First-principles data

HSE06 predicts that a C interstitial (C_i) in alpha-quartz SiO2 (most favourable atomic arrangement for each defect charge) (remark: not checked against measurements) has a sensitivity of the defect formation energy to biaxial tensile strain in the (001) plane, charge state -2, electron chemical potential at the VBM of -46 meV/%, a strain derivative of the defect formation energy for uniaxial stress along [100] (tensile strain positive), charge state -2, E_F at the VBM, minimum over defect orientations of -65 meV/% and a maximum strain derivative of the defect formation energy over orientations, uniaxial tension along [100], charge state -2, Fermi level at the VBM of 7 meV/%.